| compound | symmetry | case | theory | remark | result |
|---|---|---|---|---|---|
| TiMoInC | P63mc, no. 186 | - | HISS | - | calculated band gap 0.00 eV |
| ScAgCr2O8 | I-4m2, no. 119 | under an applied pressure of 4 GPa | MACE-MPA-0 (machine-learned potential) | - | volume 12.5 Å³/atom |
| Cd2Al2SiGeO8F2 | C2 | -2.4% uniaxial strain along [010], other dimensions held | HSE06 | - | calculated smallest direct gap 4.646 eV; energy relative to the unstrained cell 6.447 meV/atom; uniaxial stress, positive in tension -7.990 GPa |
| C2H4O2SSe | Pc | at 4.5 GPa | rVV10 | - | lowest optical phonon at the zone centre (negative if imaginary) 40.37 cm⁻¹ |
| Br | Cmce, no. 64 | - | DD-PBE0 | - | calculated smallest direct gap 2.417 eV |
| TaTiVMo5 | I4mm, no. 107 | - | r²SCAN | - | formation energy -0.11 eV/atom |
| TaWTi3C5 | R3m, no. 160 | at the lattice parameters of ZrWTi3C5 | mBEEF | - | density of states within about 0.2 eV of the Fermi level 0.304 states/eV per atom |
| Lu2Cu2SrPbS6 | Amm2, no. 38 | at the lattice parameters of Lu2Cu2SrPbSe6 | PBEsol | - | calculated band gap 1.46 eV |
| MoCu3Te4 | P-43m | - | r²SCAN | - | formation energy -0.12 eV/atom |
| BAl3AsSb3 | P3m1 | - | PBEsol | - | formation energy 0.21 eV/atom |
| C15 HfFe2 | Fd-3m | - | r²SCAN | - | volume 14.5 Å³/atom |
| C2Cl3N | Cmc21 | at 3 GPa | rVV10 | - | electron effective mass 1.26 m_e |
| Nb9AsO25 | P4/n, no. 85 | -1.5% uniaxial strain parallel to [110] | HSEsol | - | calculated smallest direct gap 3.835 eV |
| WNi7 | P-6m2, no. 187 | - | PET-OMat-S (machine-learned potential) | - | formation energy -0.02 eV/atom |
| Mg3V2Se8 | R-3m, no. 166 | - | PBEsol+DMFT | - | largest lasting moment of a d shell in the paramagnet 0.072 μB; largest instantaneous moment of a d shell 1.776 μB |
| Sc5HfMn4 | P4/mmm, no. 123 | - | HSE06 | - | formation energy -0.02 eV/atom |
| Pt2NiSi2 | P3m1, no. 156 | - | PBEsol | - | volume 15.4 Å³/atom |
| Ti | Pm-3n, no. 223 | - | r²SCAN | - | magnetic moment 0.90 μB/atom |
| RhSbS | Pmn21 | -0.75% uniaxial strain along [100] | MACE-MPA-0 (machine-learned potential) | - | energy relative to the unstrained cell 0.366 meV/atom; uniaxial stress, positive in tension -0.792 GPa |
| ordered Ag2GeS2Te0.5Se0.5 | Cm, no. 8 | +2% equibiaxial strain in (001), other strain components zero | PBEsol | doubtful: the gap is so narrow that the bands may be inverted | hole mass (harmonic mean over directions) 0.123 m_e |
| Ti5Co2 | C2/c, no. 15 | +1% uniaxial strain parallel to [010] | r²SCAN | - | volume 15.3 Å³/atom |
| BaAu | Pnma, no. 62 | - | LDA | - | density of states within about 0.2 eV of the Fermi level 0.621 states/eV per atom |
| ordered Zr0.5Ti0.5Co | P42/mmc, no. 131 | - | PBEsol | - | magnetic moment 0.22 μB/atom |
| Ti4C2PSe | P-6m2 | - | MACE-MPA-0 (machine-learned potential) | - | bulk modulus 175 GPa |